Calculations on As substituting for Si (As_Si) (6-fold site) in NbReSi (space group No. 157) (on 1 of 9 sublattice sites) with r2SCAN+SOC (remark: doubtful: it includes the strain energy of another functional's geometry) yield an energy of substitution of 1.25 eV. Calculations on Pb substituting for In (Pb_In) (site 3 of 3) in ordered InP₀.₆As₀.₄ (space group No. 8) (on 1 of 15 sublattice sites) with PET-OMat-S (machine-learned potential) yield an energy of substitution of 1.06 eV.